[r2SCAN] diffusion of the O interstitial or interstitialcy along the Σ5 (310)[001] symmetric tilt grain boundary in rock-salt TiN (remark: not checked against measurements): segregation energy from the same defect in bulk TiN (negative if bound) = -4.82 eV